monoclinic Al2ClBr5 [Pm, No. 6]; HSE06+D3; average of the 3 shortest interatomic distances from the Al site: 2.200 Å